First-principles data

- WTaSe4 [P-6m2], neutral Se-on-Ta antisite, 24-atom cell: DFT-LDA density of electronic states g(E) within roughly 0.4 eV on either side of the Fermi level 0.222 states/eV per atom
- Pt₃SSe₄Te [Cm]: rev-vdW-DF2 density of electronic states g(E) within roughly 0.4 eV on either side of the Fermi level 0.278 states/eV per atom
- ordered Ge₀.₁₂₅Si₀.₈₇₅ [R3], antimony substituting for germanium, 1 in 4: revPBE (remark: doubtful) density of electronic states g(E) within roughly 0.4 eV on either side of the Fermi level 0.184 states/eV per atom
- YNiAl [P31m], Li substituting for Ni (9-fold site), 1 in 9: DFT-LDA density of electronic states g(E) within roughly 0.4 eV on either side of the Fermi level 0.742 states/eV per atom